Simulation summary

1. Ga2AgNaS4 (space group I-4): r²SCAN mean electron effective mass 0.23 m_e
2. Zn7S3SeTe3 (space group R3m): r²SCAN mean electron effective mass 0.16 m_e
3. GeInSbSe (space group P3m1): r2SCAN+D3(BJ) (remark: doubtful) mean electron effective mass 0.12 m_e
4. RbPSSe2 (space group Immm): PBEsol (remark: doubtful) mean electron effective mass 0.58 m_e
5. CsKS (space group R-3m): r²SCAN mean electron effective mass 0.37 m_e
6. CuCa2O2Br (space group R-3m): MGGAC mean electron effective mass 1.07 m_e
7. CdAlInO4 (space group Imma): r²SCAN mean electron effective mass 0.26 m_e
8. InGaAl2Sb4 (space group I-4): HSE06 (remark: doubtful) mean electron effective mass 0.16 m_e
9. CsGeTlCl6 (space group P312): PBEsol mean electron effective mass 1.50 m_e
10. strontium orthosilicate (space group Fddd): LDA mean electron effective mass 0.42 m_e
11. ThAg2Na2S4 (space group C2/m): r²SCAN mean electron effective mass 0.35 m_e
12. NaN3 (space group I4/mcm): MGGAC mean electron effective mass 0.98 m_e
13. VGaBa2O6 (space group Fm-3m): mBJ mean electron effective mass 2.39 m_e
14. Mg4SiGeO8 (space group P3m1): LDA mean electron effective mass 0.41 m_e
15. InLiK2Br2Cl4 (space group P1): r²SCAN mean electron effective mass 0.98 m_e
16. Zn2MgC3N6 (space group C2/m): r²SCAN mean electron effective mass 0.78 m_e
17. Ba4As2BrI (space group R-3m): AM05 mean electron effective mass 0.47 m_e
18. Cd4BeSeTe4 (space group R3m): r²SCAN mean electron effective mass 0.12 m_e
19. Cd4SSe2Te (space group I-42m): PBEsol mean electron effective mass 0.06 m_e
20. MgZn3S2Te2 (space group Amm2): HISS mean electron effective mass 0.21 m_e
21. Na2In3Br4Cl (space group C2/m): BLYP (remark: doubtful) mean electron effective mass 0.56 m_e
22. NbFeP (space group F-43m): PBEsol mean electron effective mass 0.27 m_e
23. Zn4As2IBr (space group I-4): r²SCAN mean electron effective mass 0.14 m_e
24. Sn2Zn3SiP6 (space group C2): vdW-DF-C09 mean electron effective mass 0.18 m_e